Calculated properties

| compound | space group | theory | result |
|---|---|---|---|
| cubic MnCu7 | #225 | r²SCAN | unscreened free-carrier plasma energy ħω_p 5.52 eV; lowest plasmon excitation energy 10.72 eV; plasmonic quality factor −ε_1/ε_2 at 633 nm 0.63; solar absorptance of an opaque sample 26 %; fraction of daylight transmitted by a 10-nm-thick film 27 %; mean imaginary part of the interband dielectric function from 800 to 2500 nm 49 |
| IrSn | P6/mmm | r²SCAN | unscreened free-carrier plasma energy ħω_p 5.64 eV; minimum principal-axis bare plasma energy ħω_p,min 2.59 eV; lowest plasmon excitation energy 13.79 eV; solar absorptance of an opaque sample 45 %; fraction of daylight transmitted by a 10-nm-thick film 26 %; width of the hyperbolic frequency range 1.28 eV |